formula	symmetry	functional	net moment [μB/atom]
MgAlBO4	Pnma	HSE06	0.00
Ti2In5	P4/mbm	r2SCAN+rVV10	0.00
alpha-zinc pyrovanadate	C2/c, monoclinic	r2SCAN+rVV10	0.00
LuAg2Si2	I4/mmm, tetragonal	r2SCAN	0.00